We ran rev-vdW-DF2 on O₂* → 2 O* on Me-amd-precovered Ru(0001) (3.1 Me-amd nm⁻²) (1.59 nm² cell, Me-amd: N,N'-dimethylacetamidinate) (remark: this method missed its lab check on clean surfaces' barriers; any barrier to entering the layer is left out) and found that its energy of the transition state relative to the gas-phase reactant is -2.52 eV.
We ran rev-vdW-DF2 on the reaction Ir(cod)(Cp)* → Ir(cyclo[CCH2CH2CHCHCH2CH2CH])(Cp)* + H* on Ir(211) precovered with 7.7 CO per nm² (1.82 nm² cell, cod: 1,5-cyclooctadiene) (remark: this method missed its lab check on clean surfaces' barriers; any barrier to entering the layer is left out) and found that its energy of the transition state relative to the gas-phase reactant is -0.96 eV.
When the reaction MoH2Cp2* → MoH2(cyclo[CCHCHCHCH])(Cp)* + H* on Mo(321) precovered with 1.8 (Cp) per nm² (1.67 nm² surface supercell) is calculated with rev-vdW-DF2 (remark: this method missed its lab check on clean surfaces' barriers; any barrier to entering the layer is left out), the energy of the transition state relative to the gas-phase reactant is -2.79 eV.